Calculated properties

r2SCAN predicts that a Zn atom (with a share of the trapped electrons; neighbours O at 1.93, 1.94 and 2.03 Å; nearest metal In at 2.64 Å; 1.99 Å from the defect) at an O vacancy holding one H (charge -1; as H on metal; the missing O was bonded to 1 In, 1 Ga and 1 Zn; nearest metals In at 2.0 Å, Zn at 2.0 Å, Ga at 2.0 Å, Ga at 3.0 Å and Zn at 3.7 Å) in underdense amorphous InGaZnO4 of density 4.75 g/cm³ (remark: a learned potential made the glass; it may ionize in a larger cell; metals trap two of the electrons, and in HSE06 such forms are almost never as stable as charge +1) has an increase in s-electron count within the atomic sphere relative to the same atom without the defect of 0.05.